{"formula": "orthorhombic Ti2Pd3(001) surface", "sg": "Cmcm, orthorhombic", "case": "9.3 Å film", "xc": "rev-vdW-DF2", "remark": "doubtful: it includes the strain energy of another functional's geometry", "E_surf [J m-2]": 1.84}
{"formula": "NaLiAl2O4", "sg": "C2/m", "case": "(010) surface, 7.1 Å film", "xc": "GGA-PBE", "remark": "doubtful: it includes the strain energy of another functional's geometry", "E_surf [J m-2]": 1.71}